[r²SCAN+rVV10] a free-standing (112) film of 16 cation layers cut from tetragonal (P42/nmc) Hf0.5Zr0.5O2, indexed on a 3.6 × 3.6 × 5.2 Å cell, Hf and Zr in alternate planes, bare (remark: not checked against measurements; it may have no barrier to the lower form; only metastable): surface stress along the cell's 5.06 Å edge (positive if tensile) = -3.00 N/m, surface stress perpendicular to the cell's 5.06 Å edge (positive if tensile) = 4.65 N/m, magnitude of the shear surface stress along the cell's 5.06 Å edge = 0.03 N/m